Y2MnS4 (Cmc21): calculated and measured properties

Density
- experiment: 3.94 g/cm³ (MnY2S4 type)
- calculated, r²SCAN+rVV10: 4.02 g/cm³
- calculated, r²SCAN: 3.97 g/cm³
- calculated, PBE: 3.99 g/cm³
- calculated, HSE06: 3.97 g/cm³